Simulation summary

* monoclinic TiV4Cr (space group C2/m, no. 12), (0 1 0) surface plane, film 8.3 angstroms in thickness: DFT (PBEsol) surface energy σ 2.50 J m⁻²
* monoclinic RbGeF2Cl (space group P21/m, no. 11), (0 1 0) surface plane, film 9.0 angstroms in thickness: DFT (PBEsol) electron affinity χ 2.44 eV